When a Si vacancy near the SiO₂/4H-SiC interface on the polar faces (model 4) (6.4 Å from the SiO₂/4H-SiC(0001̄) interface (C face, interface 2), on the SiC side, site bonded to 4 C) is calculated with DFT (r2SCAN) (remark: one site in one model; the defect moves or rebonds away from this site; a broken-symmetry spin state; the same calculation in HSE06 missed its lab check), the transition level above valence band of 4H-SiC (+1/0) is 1.60 eV and the transition level above valence band of 4H-SiC (0/-1) is 1.24 eV.